DFT results

single Ni-for-Si substitution 4.4 Å under the mixed Co–Si termination of CoSi(100) by BEEF-vdW on rescaled rev-vdW-DF2 geometries (remark: the same calculation in rev-vdW-DF2 missed its lab check on pure metals; the clean slab may be magnetic) → energy change on replacing one Si with Ni (solid Si and ferromagnetic solid Ni reservoirs) 1.60 eV
Mo in place of one Si atom 5.6 Å below the Si-terminated ZrSi2(021) surface, axes c < a < b, Mo relaxes off the site by r2SCAN+rVV10 on rescaled rev-vdW-DF2 geometries (remark: the same calculation in rev-vdW-DF2 missed its lab check on pure metals) → substitution energy E_sub (Mo on the Si site, elemental solid reference states) 2.04 eV